A phosphorus dopant on a selenium site (site 1 of 4) in 4H-niobium diselenide (1 of 24 replaced) was studied in PET-OMat-S (machine-learned potential) (remark: doubtful: it includes the strain energy of another functional's geometry), where its substitution energy E_sub equals 1.3 eV. Within r2SCAN, Co substituting for In in In2Ge2O7 [Fd-3m] (1 in 8) is found to have a substitution energy E_sub of 2.9 eV. Within r2SCAN, a lithium dopant on a nickel site in NbIrNiZn intermetallic [I-4m2, No. 119] (1 of 8 replaced) is found to have a substitution energy E_sub of 0.4 eV. Within MACE-MPA-0 (machine-learned potential), a tellurium dopant on an antimony site in a sheet of SbSeO (1 of 10 replaced) (remark: doubtful) is found to have a substitution energy E_sub of 1.2 eV. Within r2SCAN, Mn substituting for Cu in L12 AuCu3 [Pm-3m] (1 in 24) is found to have a substitution energy E_sub of -0.2 eV. A hafnium dopant on a zirconium site in ZrTiIr intermetallic [C2/m, No. 12] (1 of 12 replaced) was studied in HSE06 (remark: doubtful: it includes the strain energy of another functional's geometry), where its substitution energy E_sub equals 0.0 eV. Within optB88-vdW, a vanadium dopant on a silicon site in hafnium silicide (Hf5Si3) [P63/mcm, No. 193] (1 of 12 replaced) (remark: doubtful: it includes the strain energy of another functional's geometry) is found to have a substitution energy E_sub of 2.5 eV. Within PET-OMat-S (machine-learned potential), a bismuth dopant on a tellurium site in sodium gallium telluride (NaGaTe2) [I-42d, No. 122] (1 of 16 replaced) is found to have a substitution energy E_sub of 1.7 eV. K substituting for Eu in EuAg5 [P6/mmm] (1 in 6) was studied in PET-OMat-S (machine-learned potential), where its substitution energy E_sub equals 1.0 eV. Within PBEsol, a barium dopant on a magnesium site in magnesium selenate [Pnma, No. 62] (1 of 8 replaced) (remark: doubtful: the cell isn't fully relaxed) is found to have a substitution energy E_sub of 0.1 eV. Within SevenNet-l3i5 (machine-learned potential), Zn substituting for Hg (site 1 of 3) in Hg5O4Br2 [Ibam] (1 in 20) is found to have a substitution energy E_sub of -1.9 eV. Within PET-OMat-S (machine-learned potential), a molybdenum dopant on a tantalum site in Ta2Ni9Al intermetallic [P4/mmm, No. 123] (1 of 8 replaced) is found to have a substitution energy E_sub of 1.4 eV. A copper dopant on a silver site in B11 TiAg [P4/nmm, No. 129] (1 of 16 replaced) was studied in PET-MAD-S 1.6 (machine-learned potential), where its substitution energy E_sub equals 0.3 eV. Te substituting for Se (next to 1 Cu and 1 Nb) in KCu2NbSe4 [Pm] (1 in 16) was studied in PBEsol, where its substitution energy E_sub equals 0.6 eV. Within r2SCAN, Ni substituting for Si in Fe2Al3Si [Fd-3m] (1 in 4) is found to have a substitution energy E_sub of 1.2 eV. Within LDA, Mn substituting for Mo (8-fold site) in TaMo4 [I4/mmm] (1 in 20) (remark: doubtful: it includes the strain energy of another functional's geometry) is found to have a substitution energy E_sub of 1.0 eV. Within MS1, a copper dopant on an iridium site in LaIrSiP [P4/nmm, No. 129] (1 of 8 replaced) (remark: doubtful: it includes the strain energy of another functional's geometry) is found to have a substitution energy E_sub of 1.8 eV. Ni substituting for In in YInO3 [P63cm] (1 in 6) was studied in HSE06 (remark: doubtful: it includes the strain energy of another functional's geometry), where its substitution energy E_sub equals 2.2 eV. A thallium dopant on an indium site (site 2 of 3) in indium gallium aluminum antimonide (In2GaAlSb4) [P-4m2, No. 115] (1 of 8 replaced) was studied in TM (remark: doubtful: it includes the strain energy of another functional's geometry), where its substitution energy E_sub equals 0.6 eV. An arsenic dopant on an antimony site in hafnium gallium antimonide (Hf5Ga2Sb) [Fmmm, No. 69] (1 of 4 replaced) was studied in r2SCAN, where its substitution energy E_sub equals -0.5 eV. A hafnium dopant on a scandium site in Sc4Zr intermetallic [C2/m, No. 12] (1 of 24 replaced) was studied in PET-OMAD-S (machine-learned potential), where its substitution energy E_sub equals 0.0 eV. A tellurium dopant on a phosphorus site in Sr2Pd4PSb3 [P-4m2, No. 115] (1 of 4 replaced) was studied in PBEsol, where its substitution energy E_sub equals -0.3 eV. A bismuth dopant on a selenium site (site 1 of 9) in Hf3Zr2SSe9 [P3m1, No. 156] (1 of 36 replaced) was studied in LDA (remark: doubtful: it includes the strain energy of another functional's geometry), where its substitution energy E_sub equals 2.4 eV. A copper dopant on an iron site in Fe2Co3Pt3 intermetallic [Pmmm, No. 47] (1 of 8 replaced) was studied in vdW-DF2 (remark: doubtful: it includes the strain energy of another functional's geometry), where its substitution energy E_sub equals 0.6 eV.